First-principles data

the gas-phase dissociative ionization e⁻ + TaCl5(NCMe) → TaCl4(NCMe)⁺ + Cl + 2 e⁻, NCMe: acetonitrile / B2GP-PLYP-D3(BJ)//ωB97X-D3(BJ) (remark: not checked against measurements) / thermochemical threshold energy at 0 K 10.03 eV
Mo(110) with 0.9×10¹⁴ F/cm² on its terrace, etch step *MoF2 + *F → MoF3(g) (the Mo is an adatom, and takes F from the terrace), surface area of 1.12 nm² per cell / r2SCAN+rVV10 (remark: not checked against measurements; the open-shell product is less sure) / reaction energy (to the separated products) 4.75 eV / desorption energy of the gaseous product (from its lowest adsorbed form found) 4.25 eV